DFT results

CHC adsorbed on Ru(0001) with an F precoverage of 11.8 nm⁻², surface cell area 1.02 nm² by r2SCAN+rVV10//rev-vdW-DF2 (remark: the same calculation in rev-vdW-DF2 missed its lab check on clean surfaces) => formation energy referenced to gas-phase CH₄ and H₂ 4.07 eV, weakening of adsorption relative to the clean surface (positive if weaker) 2.08 eV
SiC adsorbate on Al₃Ta(110), Al-terminated by r2SCAN+rVV10//rev-vdW-DF2 (remark: the same calculation in rev-vdW-DF2 missed its lab check) => ΔE_form with CH₄, SiH₄ and H₂ gases as the energy reference 2.01 eV
SiI adsorbed at the (011) face of IrSi with Si termination (axis convention b < a < c) by r2SCAN+rVV10//rev-vdW-DF2 (remark: the same calculation in rev-vdW-DF2 missed its lab check; an adsorbate has partly split; some starts fell apart, so it may be short-lived) => ΔE_form with SiH₄, HI and H₂ gases as the energy reference -2.02 eV
chlorine-on-oxygen substitutional defect in InGaZnO₄ (amorphous, 270 K/ps cooling), site-averaged, E_F at the CBM, relative to ½Cl₂ and ½O₂ by HSE06 (remark: a learned potential made the glass; not checked against measurements) => defect formation energy, q = +1 2.10 eV